{"compound": "Hg2Cd4SSe5", "space_group": "R3", "system": "neutral Cd vacancy (VCd) (site 1 of 2), 24 atoms/cell", "method": "r2SCAN+D3(BJ)-ATM", "calculated max. energy gap near EF [eV]": 0.714, "calculated ε(lowest unoccupied) − ε(highest occupied) [eV]": 0.000}
{"compound": "(11-20) Y3AsS2 surface", "space_group": "P-3m1", "system": "9.8 Å thick film", "method": "PBEsol", "WF [eV]": 3.01}
{"compound": "Y2CoAl", "space_group": "P4/mmm", "system": "(110) surface, 7.2 Å film", "method": "PBEsol", "total magnetic moment per atom [Bohr magnetons per atom]": 0.07}
{"compound": "Hf4Co7Ge6", "space_group": "Im-3m", "system": "As substituting for Co (6-fold site), 1 in 14", "method": "PBEsol", "density of states N(E) averaged over approximately EF ± 0.4 eV [states/eV per atom]": 0.651, "spin polarization near EF [%]": 2.54, "net spin magnetization integrated over the cell [Bohr magnetons]": 0.937, "maximum atom-resolved spin moment [Bohr magnetons]": 0.159}